DFT results

r²SCAN run on Al2AgBa2 in C2/c finished: interband ε2 (0.5 eV) = 29, interband ε2 (0.75 eV) = 31, interband ε2 (1 eV) = 24, interband ε2 (1.25 eV) = 21, interband ε2 (1.5 eV) = 21, interband ε2 (2 eV) = 16
r²SCAN run on Sn8Ni3Mg4 in P-4m2 finished: interband ε2 (3 eV) = 14, interband ε2 (5 eV) = 4.6
r²SCAN run on Mg5Y4 in I4/mmm finished: interband ε2 (0.5 eV) = 82, interband ε2 (0.75 eV) = 58, interband ε2 (1 eV) = 39, interband ε2 (1.25 eV) = 33, interband ε2 (1.5 eV) = 26, interband ε2 (2 eV) = 15
r²SCAN run on AlAgMg in Imma finished: interband ε2 (3 eV) = 11, interband ε2 (5 eV) = 2.3
r2SCAN+rVV10 run on Y5GeSe5 in C2/m finished: interband ε2 (0.5 eV) = 2.3, interband ε2 (0.75 eV) = 1.3, interband ε2 (1 eV) = 3.1, interband ε2 (1.25 eV) = 1.3, interband ε2 (1.5 eV) = 2.4, interband ε2 (2 eV) = 5.8
r²SCAN run on AlPt3La2Ge4 in P-4m2 finished: interband ε2 (3 eV) = 15, interband ε2 (5 eV) = 8.3
r²SCAN run on Au5Ta in P4/mmm finished: interband ε2 (3 eV) = 12, interband ε2 (5 eV) = 5.5
r²SCAN run on Sc2PtAl3 in P63/mmc finished: interband ε2 (0.5 eV) = 55, interband ε2 (0.75 eV) = 47, interband ε2 (1 eV) = 28, interband ε2 (1.25 eV) = 24, interband ε2 (1.5 eV) = 25, interband ε2 (2 eV) = 20